DFT results

Crystal & Symmetry & System & Functional & Remark & Result \\
\hline
Mg5RhCu4 intermetallic & P4/mmm & Al_Mg center (site 2 of 3), substitution level 1/20 & r²SCAN+rVV10 & doubtful & substitution energy -0.5 eV \\
Ba2PtPd intermetallic & P21/m & (010) face, slab thickness = 4.6 Å & LAK & - & work function 2.0 eV \\
YCu3Al2 intermetallic & P6/mmm & neutral N_i center, 36-site supercell & r2SCAN & - & largest shift of a host atom 0.291 Å \\
ZrSnTe4 (zirconium tin telluride) & P2/m & sheet, 2 ML & HSE06+D3(BJ) & - & work function 5.5 eV \\
Mg2In3 intermetallic & R-3m & (10-11) face, slab thickness = 11.5 Å & LDA & - & work function 4.0 eV \\
Ba6ScPbO2 & Fm-3m & - & MACE-MPA-0 (machine-learned potential) & - & volume 35 Å³ per atom \\
Ag6InSn intermetallic & P-6m2 & Bi_Sn center, substitution level 1/6 & r²SCAN+SOC & - & density of states within about 0.4 eV of the Fermi level 0.280 states/eV per atom \\
La7In intermetallic & Fm-3m & Pb_In center, substitution level 1/4 & PBEsol & - & substitution energy -0.2 eV \\
TaRuCo2 intermetallic & I4/mmm & (100) face, slab thickness = 3.7 Å & r2SCAN & doubtful & surface energy 2.6 J/m² \\
MgHgSe2 (magnesium mercury selenide) & I-42d & (110) face, slab thickness = 4.2 Å & PBEsol & - & electron affinity 3.9 eV \\
CeNiZn intermetallic & P-62m & (10-10) face, slab thickness = 5.9 Å & PBEsol & - & surface energy 1.6 J/m² \\
NaMgIrH6 & F-43m & Au substituting for Mg, 1 in 4 & MGGAC & - & net spin moment of the cell 0.993 μB; largest spin moment on one atom 0.302 μB \\
TiAl2 & Pmmn & (010) surface, 7.5 Å film & SG4 & - & computed band gap 0.0 eV \\
Ni5Al & - & (010) film, about 11 Å thick ({110} on the underlying cubic axes), with Pt for the outermost Ni & PBEsol & - & net magnetic moment 0.2 μB per atom \\
Au5Ag & P4/mmm & - & HSE06 & - & density of states within about 0.4 eV of the Fermi level 0.242 states/eV per atom \\
Y5Ir4In intermetallic & P4/mmm & - & r2SCAN & - & volume 21 Å³ per atom \\
GeSi3C3Sn & P1 & - & r²SCAN+SOC & - & density of states within about 0.4 eV of the Fermi level 0.118 states/eV per atom \\
α-MoO3 & Pnma & Au_Mo center, Au doping level: 25% & MVS & - & net spin moment of the cell 1.054 μB; largest spin moment on one atom 0.673 μB \\
ThIrBi intermetallic & F-43m & - & PBEsol & - & formation energy -0.7 eV per atom \\
Ni3Co2Pt intermetallic & Pm & - & EAM (force field) & - & volume 11 Å³ per atom \\
WTaGeSi3 & P4mm & Zr_W center, substitution level 1/4 & HSEsol+SOC & - & density of states within about 0.4 eV of the Fermi level 0.218 states/eV per atom \\
Al3InP2Sb2 & R3m & - & HSE06 & - & volume 26 Å³ per atom \\
La3Te2S (10-10) & P-3m1 & slab thickness = 11.2 Å & r²SCAN+SOC & doubtful: it includes the strain energy of another functional's geometry & surface energy 1.0 J/m² \\
In2GaAlAs4 (indium gallium aluminum arsenide) & P3m1 & neutral In_Ga center, 32-site supercell, all Δμ = 0 relative to the elemental phases & r2SCAN & doubtful: it includes the strain energy of another functional's geometry & formation energy 0.0 eV \\